{"formula": "HfSc3N4", "sg": "Pm-3m", "case": "+3% uniaxial strain along [001]", "xc": "RPBE", "mean density of states in a window of roughly ±0.2 eV centred on EF [states/eV per atom]": 0.153, "strain energy Es [meV/atom]": 10.11, "σ (uniaxial, tension positive) [GPa]": 9.027}
{"formula": "copper indium ditelluride (CuInTe₂)", "sg": "C2/m", "xc": "PBE", "mean density of states in a window of roughly ±0.2 eV centred on EF [states/eV per atom]": 0.659, "mean Fermi speed [10⁵ m/s]": 5.727}
{"formula": "SrCaHfAlO6", "sg": "F-43m", "xc": "r2SCAN", "mean density of states in a window of roughly ±0.2 eV centred on EF [states/eV per atom]": 0.440}
{"formula": "AuCuSn₂", "sg": "P3̄m1", "case": "-3% uniaxial deformation along [11̄00]", "xc": "optB88-vdW", "mean density of states in a window of roughly ±0.2 eV centred on EF [states/eV per atom]": 0.326}
{"formula": "TiTa2W2Cr", "sg": "C2/m", "xc": "PBE+SOC", "mean density of states in a window of roughly ±0.2 eV centred on EF [states/eV per atom]": 0.479}
{"formula": "BaK3", "sg": "Fm-3m", "xc": "LDA", "mean density of states in a window of roughly ±0.2 eV centred on EF [states/eV per atom]": 1.195}
{"formula": "In2GaAs2Sb", "sg": "P3m1", "xc": "PBE", "mean density of states in a window of roughly ±0.2 eV centred on EF [states/eV per atom]": 0.067}
{"formula": "ordered MnSe₀.₂₅Te₀.₇₅", "sg": "P6̄m2", "xc": "PBE", "remark": "not the ground state", "mean density of states in a window of roughly ±0.2 eV centred on EF [states/eV per atom]": 0.653, "spin polarization P close to the Fermi level [%]": -18.49, "maximum local spin moment [μ_B]": 4.173}
{"formula": "Cu2FeSnS4", "sg": "I-42m", "case": "+3% uniaxial strain along [110]", "xc": "RPBE", "mean density of states in a window of roughly ±0.2 eV centred on EF [states/eV per atom]": 0.287, "spin polarization P close to the Fermi level [%]": -60.12, "maximum local spin moment [μ_B]": 3.178}
{"formula": "TiSTe", "case": "two-dimensional crystal", "xc": "r2SCAN", "remark": "doubtful", "mean density of states in a window of roughly ±0.2 eV centred on EF [states/eV per atom]": 0.282}
{"formula": "In₂GaAlSb₄", "sg": "P3m1", "xc": "TPSS", "mean density of states in a window of roughly ±0.2 eV centred on EF [states/eV per atom]": 0.024}
{"formula": "CdI2-type titanium(IV) telluride", "xc": "LDA", "mean density of states in a window of roughly ±0.2 eV centred on EF [states/eV per atom]": 0.479, "mean Fermi speed [10⁵ m/s]": 4.571}
{"formula": "Ge₂Ga₂Te₅", "sg": "P3̄m1", "case": "ε_biax = -2% in the (0001) plane", "xc": "rev-vdW-DF2", "remark": "doubtful", "mean density of states in a window of roughly ±0.2 eV centred on EF [states/eV per atom]": 0.419, "strain energy Es [meV/atom]": 5.690}
{"formula": "Mg₃P", "sg": "Pm3̄m", "xc": "r2SCAN", "mean density of states in a window of roughly ±0.2 eV centred on EF [states/eV per atom]": 0.374, "G_VRH [GPa]": 17.16, "Hill-averaged Young's modulus [GPa]": 46.54, "C11 [GPa]": 70.43, "C12 [GPa]": 45.54, "C44 [GPa]": 21.28}
{"formula": "LaPt₅", "sg": "P6/mmm", "xc": "PBE", "mean density of states in a window of roughly ±0.2 eV centred on EF [states/eV per atom]": 0.712}
{"formula": "elemental tin (Sn)", "sg": "R3̄", "xc": "PBE", "mean density of states in a window of roughly ±0.2 eV centred on EF [states/eV per atom]": 0.218, "energy difference ΔE with respect to the P63/mmc phase [meV/atom]": 67.98}